According to mBEEF, Ag5Cu2Au (Pmm2) (remark: doubtful: it includes the strain energy of another functional's geometry) has a mixing enthalpy with respect to Pmm2 Ag5Cu3 and Pmm2 Ag5Au3 of -20.19 meV per atom.